HSE06 gives a substitutional Ge atom complexed with an interstitial Cr atom (Ge_Si–Crᵢ) in diamond cubic Si (charge +1, spin 5/2, about C2v symmetry, nucleus: Si with 4 Si at 2.33 to 2.42 Å and 1 Cr at 2.47 Å, 2.47 Å from the atom with the most spin, mean of 2 alike) (remark: the isotropic part lacks core polarization) a principal ²⁹Si hyperfine value (smallest in size) of 7.38 MHz, a principal ²⁹Si hyperfine value (middle in size) of 7.55 MHz and a principal ²⁹Si hyperfine value (largest in size) of 9.49 MHz.
HSE06 gives a vacancy on the N sublattice complexed with a vacancy on the Si sublattice (V_N–V_Si) in beta-Si₃N₄ (charge 0, spin 1/2, on the N site with 3 Si at a mean 1.73 Å, about Cs symmetry, nucleus: Si with 4 N at 1.71 to 1.75 Å, 1.71 Å from the atom with the most spin, mean of 2 alike) (remark: the isotropic part lacks core polarization) a principal ²⁹Si hyperfine value (smallest in size) of 26.2 MHz, a principal ²⁹Si hyperfine value (middle in size) of 30.5 MHz and a principal ²⁹Si hyperfine value (largest in size) of 31.2 MHz.
HSE06 predicts that a B atom occupying a C lattice site (B_C) in 4H-SiC (4H polytype, charge 0, spin 1/2, on the quasi-cubic site of C, about C1 symmetry, nucleus: Si with 3 C at 1.87 to 1.91 Å and 1 B at 1.97 Å, 1.97 Å from the atom with the most spin) (remark: the isotropic part lacks core polarization) has a principal ²⁹Si hyperfine value (smallest in size) of 0.85 MHz, a principal ²⁹Si hyperfine value (middle in size) of 2.95 MHz and a principal ²⁹Si hyperfine value (largest in size) of -45.4 MHz.
HSE06 gives a vacancy on the O sublattice complexed with a vacancy on the Si sublattice (V_O–V_Si) in α-quartz SiO₂ (charge +1, spin 1/2, about C1 symmetry, nucleus: Si with 4 O at 1.58 to 1.89 Å, 2.84 Å from the atom with the most spin) (remark: this charge is never the stable one; the isotropic part lacks core polarization) a principal ²⁹Si hyperfine value (smallest in size) of 8.52 MHz, a principal ²⁹Si hyperfine value (middle in size) of 12.1 MHz and a principal ²⁹Si hyperfine value (largest in size) of 12.5 MHz.